the aqueous cleavage of the Si-N bond of Si(OH)3-NHBH2 (a cluster model of SiBN) by HF with H3O⁺, 3 further explicit waters, etchant at 1 mol/L, its parts already together, associative path by ωB97M-V/C-PCM//B3LYP-D4 (remark: this method missed its lab check) => G(reactant complex) − G(separated reactants) at 25 °C 19.5 kJ mol⁻¹
monoclinic P21/c HfO2 co-doped with Sr (6.25%) and Nb (12.5%) on the cation sublattice, stress-free, one quasi-random Hf26Nb4Sr2O64 cell by HSE06 (remark: not checked against measurements) => average high-frequency dielectric constant ε_∞ 4.39
α-cristobalite SiO2(101) with 4.9 single silanols per nm², band of the antisymmetric C-H stretch of CH3 bonded to N (the higher in wavenumber of 2 such; 5 modes per cell) at the reacting site after the step O-H* + Mo(NMe2)4 → O-Mo(NMe2)3* + HNMe2, 1.6 nm² cell by rev-vdW-DF2 (remark: such values missed their lab check in r2SCAN+rVV10; the product may have lower forms) => intensity-weighted mean harmonic frequency 3022 cm-1
AlFI* → AlI* + F* on the Al-terminated D0₂₃ ZrAl3(110) surface by rev-vdW-DF2 (remark: this method puts whole depositions too far uphill) => ΔE_rxn (species adsorbed separately) 0.23 eV
chlorine-terminated silicon (111) with one chlorine atom on each outermost silicon atom, Ru atom (in O2Ru; bonded to 2 O, and to Cl of the surface) of reacted RuO4 (split into ClO2Ru (with Cl from the slab, on Si) and 2 × O (on Si)), coverage 0.87 per nm² by HSE06 ΔSCF on r²SCAN+rVV10 geometries (remark: not checked against measurements; other products may be lower; less sure, as electrons probably drifted into a level that the hole pulls down; less sure for a transition metal in a compound) => Ru 3d5/2 binding energy shift relative to Ru bonded to 4 O in gas-phase RuO4 -7.78 eV
Langmuir–Hinshelwood step between Ir(hfac)* and O* forming Ir* and CF3C(O)2CHC(CF3)O* on Ir(100), hfac: hexafluoroacetylacetonate by optB88-vdW//rev-vdW-DF2 (remark: this method puts whole depositions too far uphill) => ΔE_rxn (species adsorbed separately) 0.43 eV
isolated La atom dissolved interstitially in an amorphous Si-rich SiN:H dielectric (H atomic fraction 13%), Fermi level at mid-gap by PBEsol on r²SCAN geometries (remark: not checked against measurements; the glass is a bond-switching model) => equilibrium charge state 1 e
reaction Ru(C6H6)(chd)* → Ru(C6H6)* + chd* on Al-terminated RuAl(100) precovered with 4.3 C2H5 per nm², 1.61 nm² cell, chd: 1,3-cyclohexadiene by harmonic transition-state theory on r²SCAN+rVV10//rev-vdW-DF2 (remark: the same calculation in rev-vdW-DF2 missed its lab check on clean surfaces' barriers; only an estimate, as no saddle converged; may be too fast, as any rise to the separated fragments isn't counted) => base-10 logarithm of the forward reaction rate constant in s⁻¹ at 200 °C -47.2, base-10 logarithm of the forward reaction rate constant in s⁻¹ at 300 °C -37.1, base-10 logarithm of the forward reaction rate constant in s⁻¹ at 400 °C -30.0, log10 of the reactive sticking coefficient at 300 °C, neglecting site blocking by the layer -49.4
Mo substituted on the Sc site at the Al3Sc (L1₂) Σ11 (113)[1-10] symmetric tilt boundary, 0.9 solute atoms per nm² by PBEsol + Landauer transport (remark: the same calculation in r2SCAN missed its lab check on pure metals' clean boundaries; may not be converged) => solute-induced increase in specific grain boundary resistance 0.040 fΩ m², specific resistance (resistance × area) 1.75 fΩ m², mean reflection coefficient for electrons 50.2 %, ballistic Landauer conductance per unit area 0.2865 ×10¹⁵ S/m²
layered-hexagonal AlN (constrained flat) with O at a 6.25% anion-site fraction and cation vacancies at a 2.08% cation-site fraction for charge balance, clamped to the wurtzite phase's (0001) plane at +3% biaxial strain, Al47N45O3 cell by PBEsol (remark: not checked against measurements) => total energy difference with respect to the wurtzite-phase film 165.1 meV per formula unit
Si2N2O (Cmc21), sinoite structure, axes c < b < a, in shear on (001) along [010], other stresses relaxed by r²SCAN => strain perpendicular to the slip plane at a shear strain of 1.4% 0.0 %, strain perpendicular to the slip plane at a shear strain of 3.5% 0.1 %, strain perpendicular to the slip plane at a shear strain of 7% 0.3 %, strain perpendicular to the slip plane at a shear strain of 10.5% 0.6 %, strain perpendicular to the slip plane at a shear strain of 14% 1.0 %, strain perpendicular to the slip plane at a shear strain of 17.5% 1.4 %
TiN(111)/o-Hf0.5Zr0.5O2/TiN(111) capacitor with 5.6 excess O atoms/nm², N atom (bonded to 6 Ti at 2.05 to 2.11 Å; 3.0 Å from the defect's centre; 1.1 Å into the electrode from the electrode's outer plane that the polarization points towards) at F on N's site (1.0 Å into the electrode from the electrode's outer plane that the polarization points towards) in a stack by r²SCAN ΔSCF (remark: atoms' shifts narrowly missed their lab check; one small model of the interface; the oxide has a head-to-head domain wall) => N 1s BE shift vs. the same atom without the defect 0.24 eV
transition state for diffusion of H into the TiN(100) surface, 1.4 H atoms/nm², between its most stable site up to 2.15 Å deep and that 2.15 to 4.3 Å deep by rev-vdW-DF2 => maximum displacement of the host atoms 0.22 Å, deformation energy E_def of the host lattice 0.75 eV
Ru2Al3 (I4/mmm), K-on-Al substitution (K_Al), the lowest of the inequivalent sites, rich limits set by the pure elements or spontaneous vacancies, ignoring other compounds by PBEsol on r²SCAN geometries (remark: not checked against measurements) => heat of solution of bulk potassium at the Ru-rich limit 5.31 eV, heat of solution of bulk potassium at the Al-rich limit 6.43 eV
O dangling bond (backed by one Si) near the interface of SiO2 on the polar faces of 4H-SiC, 3.3 Å into the amorphous SiO2 from interface 1, the Si face, (0001), of 4H-SiC against SiO2, total charge +1, reaction: among the atoms of O-H + H on an anion, a step that breaks Si-C, O-H and O-H and forms C-H and O-H by r²SCAN (remark: one path at one site in one model; an end point may not be fully relaxed; the path dips below its end; the same calculation in HSE06 missed its lab check) => energy of the final state relative to the initial state -1.07 eV
a-InGaZnO (In:Ga:Zn = 10:1:1), O atom (bonded to 3 In and 1 Zn; 3.74 Å from the defect) at an O vacancy holding two H (charge 0; as two H on metals; the missing O was bonded to 2 In and 1 Ga; nearest metals In at 1.8 Å, In at 2.1 Å, Ga at 2.9 Å, In at 3.2 Å and In at 3.5 Å) by r²SCAN (remark: not checked against measurements; a learned potential made the glass; with the core hole its sign may differ) => initial-state O 1s core-level binding energy shift relative to the O average in the defect-free film 0.18 eV, defect-induced initial-state shift in the O 1s binding energy of the same atom -0.02 eV
gaseous Si(CH2Ph)(OMe)3, name: (benzyl)trimethoxysilane by G0W0@ωB97X-D3(BJ)//ωB97X-D3(BJ) => binding energy of occupied level 7, counted from the highest, with levels of like energy grouped 12.3 eV, binding energy of occupied level 8, counted from the highest, with levels of like energy grouped 12.4 eV, binding energy of occupied level 9, counted from the highest, with levels of like energy grouped 13.4 eV, binding energy of occupied level 10, counted from the highest, with levels of like energy grouped 14.1 eV, binding energy of occupied level 11, counted from the highest, with levels of like energy grouped 14.3 eV, binding energy of occupied level 12, counted from the highest, with levels of like energy grouped 15.0 eV
GaN(10-10):F,H (one F per top Ga, one H per top N) with 6.1 N nm⁻² each swapped for 3 F, reaction N(surface) + 3 HF(g) → 3 F(surface) + NH3(g), 0.99 nm² cell by RPBE//r²SCAN+rVV10 (remark: not checked against measurements) => mean reaction energy between zero coverage and this coverage -1.04 eV, mean energy of reaction for raising the coverage from 4.1 per nm² to this value -1.65 eV
HfC (Fm-3m), Al diffusion by exchange with a vacancy, on C's site, paired with a vacancy of C by optB86b-vdW on r²SCAN geometries (remark: not checked against measurements; activation energies built on it missed their lab check) => E_m (3D) 2.97 eV, highest transition-state energy among the impurity hops, referenced to the ground-state impurity–vacancy complex 1.70 eV
ZnInGaO4 (R3m), Mn-on-Zn substitution (Mn_Zn), ordered model, charge +1, 4 unpaired electrons, no free-carrier scattering, 1e20 defects/cm³ by r²SCAN + T-matrix and Boltzmann transport (remark: this method missed its lab check on dopants that give free carriers; leaves out scattering by the defect's spin or reorientation; the real, disordered material conducts heat much less well) => average mass-only phonon-defect scattering rate at 0.5 THz 0.00014 ns⁻¹, average mass-only phonon-defect scattering rate at 1 THz 0.0024 ns⁻¹, average mass-only phonon-defect scattering rate at 1.5 THz 0.014 ns⁻¹, average mass-only phonon-defect scattering rate at 2 THz 0.056 ns⁻¹, average mass-only phonon-defect scattering rate at 3 THz 0.71 ns⁻¹, average mass-only phonon-defect scattering rate at 4 THz 2.7 ns⁻¹
a 2-atom Sb cluster on Pt(111), lowest form found, unreacted with the surface by PBEsol (remark: the same calculation in r2SCAN+rVV10 missed its lab check) => cluster binding energy per atom vs. separated adatoms on the surface (positive = bound) -0.22 eV, detachment energy of one atom to an isolated adatom -0.44 eV, average energy per atom needed to remove all atoms of the cluster from the surface to vacuum as free atoms 4.92 eV
WC (P-6m2), diffusion of interstitial S, at rest S takes a site of C and pushes that atom out, at the highest saddle for diffusion within the (001) plane, S next to 3 C and 2 W by r²SCAN => vibrational quantum of S for the lower of two modes orthogonal to the reaction coordinate (rigid host) 55 meV, higher S vibrational frequency ħω normal to the jump path in a rigid host lattice 65 meV
amorphous Ga-Zn-O with Ga:Zn = 1:2, Zn atom (neighbours O at 1.88, 1.98 and 2.20 Å; H at 1.94 Å; nearest metal Zn at 2.59 Å; 1.68 Å from the defect) at an O vacancy holding one H (charge 0; as H on metal; the missing O was bonded to 1 Ga and 3 Zn; nearest metals Zn at 1.7 Å, Zn at 2.0 Å, Zn at 2.1 Å, Ga at 2.2 Å and Zn at 3.3 Å) by r²SCAN (remark: a learned potential made the glass; this form is never the stable one in HSE06) => local s spin magnetization inside the PAW sphere 0.025 electrons, p component of the local spin magnetization in the PAW sphere 0.029 electrons, atomic d spin population ρ_d within the PAW radius 0.020 electrons
MoP (P-6m2), WC-type structure, in shear on (10-10) along [-12-10], other stresses relaxed by r²SCAN => E_strain at shear strain γ = 1.4% 1.1 meV/atom, E_strain at shear strain γ = 3.5% 6.7 meV/atom, E_strain at shear strain γ = 7% 26.3 meV/atom, E_strain at shear strain γ = 10.5% 57.6 meV/atom, E_strain at shear strain γ = 14% 98.8 meV/atom, E_strain at shear strain γ = 17.5% 147.6 meV/atom
elementary step CH3CH2CH2C* + * → CH3CH2CHC* + H* on Rh(100) by RPBE//rev-vdW-DF2 (remark: not checked against measurements) => ΔE_rxn (species adsorbed separately) 0.12 eV
gaseous SiMe(SiH3), name: methyl(silyl)silicon by G0W0@ωB97X-D3(BJ)//ωB97X-D3(BJ) => binding energy of occupied level 1, counted from the highest, with levels of like energy grouped 8.4 eV, binding energy of occupied level 2, counted from the highest, with levels of like energy grouped 10.5 eV, binding energy of occupied level 3, counted from the highest, with levels of like energy grouped 12.4 eV, binding energy of occupied level 4, counted from the highest, with levels of like energy grouped 14.5 eV, binding energy of occupied level 5, counted from the highest, with levels of like energy grouped 15.2 eV, binding energy of occupied level 6, counted from the highest, with levels of like energy grouped 17.9 eV
amorphous In-Ga-O with In:Ga = 2:1, In atom (bonded to 6 O; 3.02 Å from the defect) at an O vacancy (charge 0; the missing O was bonded to 1 In and 2 Ga; nearest metals Ga at 1.5 Å, In at 2.1 Å, Ga at 2.1 Å, In at 3.0 Å and In at 3.5 Å) by LAK on r²SCAN geometries (remark: such values missed their lab check, which had only other elements; a learned potential made the glass) => ¹¹⁵In C_Q -217 MHz
HfZrO4 (Pc), Cr-on-Hf substitution (Cr_Hf), polar orthorhombic phase, Hf and Zr in alternate (001) planes, charge 0, spin 1, about C1 symmetry, nucleus: Zr with 7 O at 2.04 to 2.33 Å, 3.34 Å from the atom with the most spin by DD-PBE0 on HSE06 geometries (remark: hardly checked against measurements for such a metal; the isotropic part is numerically unsure by about 3 MHz; the isotropic part lacks core polarization) => ⁹¹Zr isotropic hyperfine coupling constant -4.69 MHz
second transition state in the aqueous cleavage of the Si-N bond of Si(OPO(OH)2)(OH)2-NHSiH3 (a cluster model of nitride in phosphoric acid) by HF with H3PO4, 3 further explicit waters, etchant at 1 mol/L, its parts already together, associative path; at this point: Si-F forms and H transfer by B3LYP-D4/C-PCM => Si–N(leaving group) distance 1.935 Å, imaginary frequency (absolute value) 74 cm-1, incipient Si–F bond length 2.544 Å, entering group–reaction centre–leaving group angle 76 °
amorphous Ga-Zn-O with Ga:Zn = 1:1, O atom (bonded to 2 Ga and 1 Zn; 2.90 Å from the defect) at interstitial H (charge -1; as a hydroxyl; nearest metals Ga at 2.5 Å, Ga at 2.6 Å, Zn at 2.6 Å, Zn at 2.9 Å and Zn at 3.4 Å) by r²SCAN (remark: such values missed their lab check; a learned potential made the glass; metals trap two of the electrons; includes a lasting rearrangement of the glass) => ¹⁷O C_Q 4.42 MHz, asymmetry η_Q of the quadrupole coupling tensor 0.65
gaseous MoF5(NHtBu), name: (tert-butylamido)pentafluoromolybdenum by binary-encounter-Bethe (BEB) theory on G0W0 levels//ωB97X-D3(BJ) (remark: not checked against measurements) => peak total electron-impact ionisation cross-section 22.9 Å², electron ionization (EI) cross-section peak energy 94 eV
gaseous ZnMe(NiPr2), name: (diisopropylamido)(methyl)zinc by binary-encounter-Bethe (BEB) theory on G0W0 levels//ωB97X-D3(BJ) (remark: this method missed its lab check) => peak total electron-impact ionisation cross-section 26.1 Å²